Calculated properties

| compound | system | method | remark | longest Al-I bond length within the adsorbate [Å] |
|---|---|---|---|---|
| AlI3* on Al-terminated Al3Ti(110) precovered by CH3* at 8.6 nm⁻² | lateral cell area: 1.4 nm² | rev-vdW-DF2 | the layer has a lower arrangement that the search missed; the layer is metastable | 2.54 |